First-principles data

- Ag3 As1 K3 Sb1 in R3m, at 6 GPa: evGW0@PBEsol computed E$_{g}$ 1.23 eV
- Mg1 Se2 Sn1 in P4/mmm, fixed MgPbSe$_{2}$ cell: BEEF-vdW computed E$_{g}$ 0.00 eV
- Al2 Ga1 Pt6 Zn3 in Cmmm: GAM computed E$_{g}$ 0.00 eV
- C$_{9}$H$_{5}$N in P-1, at 1.5 GPa: DFT-LDA computed E$_{g}$ 2.74 eV
- Al2 Se5 in C2/m: HSE06+D3 computed E$_{g}$ 2.18 eV
- WAlO4 in Imm2: AM05 computed E$_{g}$ 0.00 eV
- Mo3 Nb1 Ta1 Ti1 in Cm: DFT (PBEsol) computed E$_{g}$ 0.00 eV
- CH3F in P21/c, at 4 GPa: DD-RSH-CAM (remark: doubtful: the cells may differ in a second way, such as a distortion that only some of them made, so their differences needn't come from the stated change) computed E$_{g}$ 12.72 eV
- stannite copper zinc germanium sulfide in I-42m: r2SCAN meta-GGA computed E$_{g}$ 0.79 eV; vs observed: band gap 2.25 eV (stannite, 300 K, direct)
- Hf4GaGeC2 in P-6m2: HSE06 hybrid DFT computed E$_{g}$ 0.00 eV
- Mo3 S4 Se2 in Cm, at 6 GPa: evGW0@PBEsol computed E$_{g}$ 0.86 eV
- Ag3 Ca4 Ge1 in R-3m, at 4.5 GPa: MS0 computed E$_{g}$ 0.00 eV
- C1 N1 Nb1 Zr1 in Pmma, +1% biaxial (001) strain at constant perpendicular cell length: HSE06 hybrid DFT computed E$_{g}$ 0.00 eV
- C$_{4}$H$_{11}$NO$_{2}$Te in Pmn2$_{1}$: PBE0-1/3+SOC computed E$_{g}$ 5.52 eV
- Bi1 I1 O1, 2D form: HSE06@PBE computed E$_{g}$ 2.30 eV
- As3 B2 In2 Sb1 in Fmm2, at 2 GPa: DFT-LDA computed E$_{g}$ 0.00 eV